First-principles data

wurtzite ZnSe in P63mc
functional: RPA
energy of the magnesium compound's zinc blende above its rock salt by the RPA: 12 meV per formula unit